- La2P3Pd4Sn [P-4m2, #115]: r²SCAN optical absorption per unit volume of a small spherical particle in water between 400 and 700 nm 17 μm²/μm³, optical absorption per unit volume of a small spherical particle in water between 700 and 1350 nm 6.9 μm²/μm³
- ClCuHgSe [Pbam, #55]: r²SCAN B/G ratio 2.90, longitudinal speed of sound 2.80 km/s, shear wave velocity 1.36 km/s, average sound velocity 1.53 km/s, Debye temperature (Θ_D) 158 K, minimum phonon thermal conductivity 0.37 W/mK